Within r²SCAN+rVV10, the reaction SiHCl3(g) → SiCl3* + H* (dissociative adsorption) at two neighbouring top atoms (bare C and bare C) on otherwise H-covered 4H-SiC(000-1) (0.98 nm² cell) (remark: this method missed its lab check on barriers; a barrierless path may exist; a spin crossing wasn't calculated) is found to have a surface reaction barrier from the adsorbed reactant, E_act of 0.09 eV, a transition state energy with respect to the isolated reactants of -0.31 eV, a reverse barrier height Eb,rev of 4.02 eV and an Ea,overall (largest energy increase from any state to a later one) of 0.09 eV.